Calculations on tetragonal Mn2PdFe9 (P4/mmm) with vdW-DF2 yield a net magnetic moment of 1.69 μB/atom.
With DFT (PBEsol), we obtain for orthorhombic TiMnFePt (Pmmm) a net magnetic moment of 1.10 μB/atom.
With DFT-LDA, we obtain for AuCu3-type GdSn3 (remark: not the ground state) a net magnetic moment of 1.67 μB/atom.
With DFT-LDA, we obtain for tetragonal CrCu3 (I4/mmm) a net magnetic moment of 0.00 μB/atom.